Simulation summary

## SrZrPdTe$_{3}$ (010) in P2$_{1}$/m, 4.1 Å thin film
BEEF-vdW results
electron affinity: 4.18 eV